When Zr5Rh6Zn (space group Immm) is calculated with r2SCAN, the mean net atomic charge of Zr from Bader analysis is 1.62 e, the mean net atomic charge of Rh from Bader analysis is -1.38 e and the mean net atomic charge of Zn from Bader analysis is 0.19 e.
We ran HSE06 on CsPb(CO3)2 (space group C2/c) and found that its computed band gap E_g is 0.0 eV.